DFT results

Crystal	Symmetry	Case	Functional	Remark	Result	measured
InAl2As2P	P3m1	In_P^{0}, calculated in a cell of 54 atoms	r2SCAN	doubtful	total magnetic moment per cell 0.500 μB; max. atomic spin moment ms 0.035 μB	-
Cd2SSe	R-3m	As_S, dopant: As, 25%	PW91	-	electronic density of states near the Fermi level (within about 0.4 eV) 0.222 states/eV per atom	-
Sn2SiGeO8	Immm	-	PBEsol	doubtful: it includes the strain energy of another functional's geometry	formation energy referenced to the Cmmm phases of SnGeO4 and SnSiO4 2.763 meV atom⁻¹	-
Al2BN3	-	two-dimensional crystal	PBE	-	ionization energy 5.34 eV	-
SiGe5N8	Pm	-	PBE	-	lattice parameter along the a axis 8.034 Å; cell parameter along the b axis 3.078 Å; lattice parameter c 8.049 Å	-
Cr2Ti2HfZrN6	C2	-	r2SCAN	doubtful: it includes the strain energy of another functional's geometry	E_f -1.55 eV/atom	-
AlIn2GaP3As	P1	-	PBE+D3	doubtful: it includes the strain energy of another functional's geometry	E_f -0.35 eV/atom	-
(11-20)-oriented PbZnS2 surface	R3m	film 7.8 angstroms in thickness	WC	-	calculated lowest direct band-gap energy E_dir 1.903 eV	-
(110)-oriented KNaLi2Te2 surface	Pmma	film 9.3 angstroms in thickness	MS2	-	conduction band minimum below the vacuum level 1.88 eV	-
rock-salt ZnO	Fm-3m	(001) surface, 6.4 Å film	rigid-ion Morse (force field)	-	surface energy 1.01 J/m2	-
MnCo4Ni3	P-4m2	neutral Ni-on-Mn antisite, 32-atom cell, from the pure elements	PBEsol	-	formation energy -0.01 eV	-
HfZrSe2Te2	P-3m1	Zr_Hf^{0}, calculated in a cell of 24 atoms	r2SCAN+D3(BJ)	-	average outward relaxation of the first-neighbor shell around the defect 0.021 Å; largest displacement of a host atom 0.021 Å	-
(010)-oriented Na2CdCl4 surface	Pbam	film 5.9 angstroms in thickness	PBEsol	-	surface energy 0.23 J/m2	-
(001)-oriented bismuth antimonide surface	P2/m	film 6.4 angstroms in thickness	HSE06	doubtful: the k-points may have missed a band edge, or a crossing of bands	calculated energy band gap 0.47 eV	-
(100)-oriented Rh2O3(II)-type aluminium oxide surface	-	film 10.6 angstroms in thickness	PBE	-	conduction band minimum below the vacuum level 2.15 eV	Al2O3 (phase not stated): electron affinity = 1.35 eV
ZnIn2Se4	I-4	-	PET-OMat-S+D3(BJ) (machine-learned potential)	-	E_f -0.57 eV/atom	-